Relaxed structures from a DFT study of the etch step *AuF + *F → AuF2(g) (the Au is an adatom, and takes F from the terrace) on Au(111) with 0.9 F per nm² on its terrace

They can include metastable forms and reference structures, such as a clean host or a free molecule. Learned potentials proposed many of the starting structures, and made any amorphous part.

A slab (Au65F2), relaxed in r2SCAN+rVV10 with the first 32 atoms held:
67
Lattice="11.5975 0 0 -5.7987 10.0437 0 0 0 25" pbc="T T F"
Au 0 1.674 6
Au 2.899 1.674 6
Au 5.799 1.674 6
Au 8.698 1.674 6
Au -1.45 4.185 6
Au 1.45 4.185 6
Au 4.349 4.185 6
Au 7.248 4.185 6
Au -2.899 6.696 6
Au 0 6.696 6
Au 2.899 6.696 6
Au 5.799 6.696 6
Au -4.349 9.207 6
Au -1.45 9.207 6
Au 1.45 9.207 6
Au 4.349 9.207 6
Au 1.45 0.837 8.367
Au 4.349 0.837 8.367
Au 7.248 0.837 8.367
Au 10.148 0.837 8.367
Au 0 3.348 8.367
Au 2.899 3.348 8.367
Au 5.799 3.348 8.367
Au 8.698 3.348 8.367
Au -1.45 5.859 8.367
Au 1.45 5.859 8.367
Au 4.349 5.859 8.367
Au 7.248 5.859 8.367
Au -2.899 8.37 8.367
Au 0 8.37 8.367
Au 2.899 8.37 8.367
Au 5.799 8.37 8.367
Au 8.693 0.004 10.706
Au 11.592 0.005 10.719
Au 4.343 2.515 10.714
Au 7.241 2.516 10.705
Au 2.898 5.028 10.704
Au 5.785 5.025 10.715
Au 8.692 5.026 10.718
Au -1.466 7.533 10.707
Au 1.444 7.538 10.712
Au 4.339 7.53 10.717
Au 7.226 7.528 10.703
Au -2.915 10.042 10.708
Au -0.019 10.042 10.705
Au -1.446 2.521 10.756
Au 1.43 2.525 10.753
Au -0.005 5.006 10.752
Au 0.002 1.473 13.091
Au 2.903 1.627 13.086
Au 5.79 1.641 13.104
Au 8.657 1.662 13.067
Au 4.402 4.131 13.117
Au 7.181 4.172 13.109
Au -1.64 4.3 13.092
Au 1.566 4.26 13.06
Au -2.959 6.744 13.122
Au -0.052 6.734 13.073
Au 5.777 6.694 13.133
Au 2.868 6.783 13.11
Au -4.346 9.148 13.123
Au -1.466 9.207 13.124
Au 1.408 9.231 13.099
Au 4.296 9.175 13.107
F -0.194 3.261 14.502
Au 2.992 5.092 15.198
F 3.226 5.269 17.131

A slab (Au65F2), relaxed in r2SCAN+rVV10 with the first 32 atoms held:
67
Lattice="11.5975 0 0 -5.7987 10.0437 0 0 0 25" pbc="T T F"
Au 0 1.674 6
Au 2.899 1.674 6
Au 5.799 1.674 6
Au 8.698 1.674 6
Au -1.45 4.185 6
Au 1.45 4.185 6
Au 4.349 4.185 6
Au 7.248 4.185 6
Au -2.899 6.696 6
Au 0 6.696 6
Au 2.899 6.696 6
Au 5.799 6.696 6
Au -4.349 9.207 6
Au -1.45 9.207 6
Au 1.45 9.207 6
Au 4.349 9.207 6
Au 1.45 0.837 8.367
Au 4.349 0.837 8.367
Au 7.248 0.837 8.367
Au 10.148 0.837 8.367
Au 0 3.348 8.367
Au 2.899 3.348 8.367
Au 5.799 3.348 8.367
Au 8.698 3.348 8.367
Au -1.45 5.859 8.367
Au 1.45 5.859 8.367
Au 4.349 5.859 8.367
Au 7.248 5.859 8.367
Au -2.899 8.37 8.367
Au 0 8.37 8.367
Au 2.899 8.37 8.367
Au 5.799 8.37 8.367
Au 2.877 0.031 10.706
Au 11.587 0.015 10.698
Au 4.341 2.505 10.717
Au 7.244 2.502 10.708
Au 10.135 2.508 10.732
Au -0.002 5 10.733
Au 2.878 4.996 10.712
Au 5.783 5.023 10.71
Au -4.352 7.538 10.733
Au 1.452 7.531 10.711
Au 4.364 7.546 10.686
Au -1.499 7.561 10.664
Au 1.44 2.528 10.762
Au -2.897 5.029 10.758
Au 0.011 10.034 10.754
Au 2.874 10.021 10.75
Au -0.179 6.79 12.889
Au 3.056 6.719 12.972
Au -0.004 1.605 13.139
Au 8.636 1.624 13.125
Au 2.893 1.662 13.144
Au 5.763 1.679 13.136
Au -1.454 3.993 13.088
Au 7.19 4.146 13.062
Au 4.335 4.153 13.119
Au 5.801 6.68 13.124
Au -3.049 6.795 13.118
Au -4.391 9.245 13.139
Au 4.357 9.227 13.116
Au -1.515 9.276 13.099
Au 1.452 4.084 13.235
Au 1.413 9.225 13.19
F -1.906 5.555 14.662
Au 1.373 6.123 14.922
F 1.351 8.247 15.342

A slab (Au65F2), relaxed in r2SCAN+rVV10 with the first 32 atoms held:
67
Lattice="11.5975 0 0 -5.7987 10.0437 0 0 0 25" pbc="T T F"
Au 0 1.674 6
Au 2.899 1.674 6
Au 5.799 1.674 6
Au 8.698 1.674 6
Au -1.45 4.185 6
Au 1.45 4.185 6
Au 4.349 4.185 6
Au 7.248 4.185 6
Au -2.899 6.696 6
Au 0 6.696 6
Au 2.899 6.696 6
Au 5.799 6.696 6
Au -4.349 9.207 6
Au -1.45 9.207 6
Au 1.45 9.207 6
Au 4.349 9.207 6
Au 1.45 0.837 8.367
Au 4.349 0.837 8.367
Au 7.248 0.837 8.367
Au 10.148 0.837 8.367
Au 0 3.348 8.367
Au 2.899 3.348 8.367
Au 5.799 3.348 8.367
Au 8.698 3.348 8.367
Au -1.45 5.859 8.367
Au 1.45 5.859 8.367
Au 4.349 5.859 8.367
Au 7.248 5.859 8.367
Au -2.899 8.37 8.367
Au 0 8.37 8.367
Au 2.899 8.37 8.367
Au 5.799 8.37 8.367
Au 2.883 0.001 10.703
Au 5.789 0.002 10.712
Au 1.436 2.514 10.722
Au 4.334 2.51 10.715
Au 7.239 2.505 10.706
Au 10.136 2.51 10.721
Au 2.885 5.024 10.713
Au 5.783 5.029 10.705
Au -4.35 7.535 10.718
Au -1.45 7.522 10.75
Au 1.444 7.536 10.701
Au 4.333 7.536 10.719
Au 2.893 10.037 10.71
Au 5.787 10.039 10.696
Au -2.901 5.029 10.753
Au -0.022 5.03 10.751
Au -0.003 1.6 13.117
Au 8.629 1.614 13.121
Au 2.896 1.653 13.118
Au 5.76 1.672 13.125
Au -1.48 3.963 13.08
Au 1.439 4.101 13.071
Au 4.331 4.162 13.1
Au 7.184 4.158 13.057
Au 2.954 6.734 13.098
Au 5.744 6.688 13.108
Au -3.075 6.806 13.088
Au 0.055 6.806 13.062
Au -4.396 9.249 13.123
Au -1.48 9.243 13.082
Au 4.337 9.22 13.122
Au 1.435 9.253 13.116
F -1.761 5.673 14.535
Au 1.47 5.835 15.124
F 1.497 5.527 17.052

A slab (Au65F2), relaxed in r2SCAN+rVV10 with the first 32 atoms held:
67
Lattice="11.5975 0 0 -5.7987 10.0437 0 0 0 25" pbc="T T F"
Au 0 1.674 6
Au 2.899 1.674 6
Au 5.799 1.674 6
Au 8.698 1.674 6
Au -1.45 4.185 6
Au 1.45 4.185 6
Au 4.349 4.185 6
Au 7.248 4.185 6
Au -2.899 6.696 6
Au 0 6.696 6
Au 2.899 6.696 6
Au 5.799 6.696 6
Au -4.349 9.207 6
Au -1.45 9.207 6
Au 1.45 9.207 6
Au 4.349 9.207 6
Au 1.45 0.837 8.367
Au 4.349 0.837 8.367
Au 7.248 0.837 8.367
Au 10.148 0.837 8.367
Au 0 3.348 8.367
Au 2.899 3.348 8.367
Au 5.799 3.348 8.367
Au 8.698 3.348 8.367
Au -1.45 5.859 8.367
Au 1.45 5.859 8.367
Au 4.349 5.859 8.367
Au 7.248 5.859 8.367
Au -2.899 8.37 8.367
Au 0 8.37 8.367
Au 2.899 8.37 8.367
Au 5.799 8.37 8.367
Au 2.891 -0.001 10.708
Au 5.788 0.008 10.71
Au 8.694 0.008 10.713
Au 11.594 0.003 10.713
Au 1.442 2.511 10.713
Au 4.339 2.518 10.727
Au 7.242 2.515 10.717
Au 10.138 2.511 10.713
Au -0.01 5.03 10.726
Au 2.89 5.028 10.734
Au 5.788 5.028 10.727
Au 8.686 5.028 10.71
Au -4.352 7.542 10.707
Au -1.456 7.537 10.726
Au 1.438 7.538 10.725
Au 4.345 7.54 10.713
Au 2.89 1.649 13.104
Au -0.025 1.655 13.115
Au 5.807 1.663 13.112
Au 8.689 1.679 13.12
Au 1.403 4.112 13.057
Au -1.486 4.178 13.095
Au 4.394 4.158 13.075
Au 7.262 4.184 13.113
Au -2.934 6.702 13.113
Au -0.067 6.736 13.076
Au 5.816 6.717 13.102
Au 2.938 6.774 13.056
Au -4.357 9.212 13.12
Au -1.473 9.235 13.112
Au 1.438 9.242 13.097
Au 4.353 9.239 13.114
F 3.885 4.467 15.443
Au 2.174 5.442 15.388
F 0.462 6.418 15.433
